First-principles data

DFT-HSE06 run on Al3GaPSb3 (Cm, no. 8), (010) face, 4.2 Å thick layer finished: conduction band minimum below the vacuum level = 3.5 eV
optB86b-vdW run on O3Y2 (R-3c, no. 167), (0001) face, 7.6 Å thick layer finished: conduction band minimum below the vacuum level = 1.8 eV; vs experiment: O3Y2 (Ia-3): electron affinity = 1.84 eV
DFT-PBE run on KO3Br (R3m), (11-20) surface, 6.0 Å film finished: conduction band minimum below the vacuum level = 2.1 eV
HSE03 run on Sb2Se3, 2D form finished: conduction band minimum below the vacuum level = 4.6 eV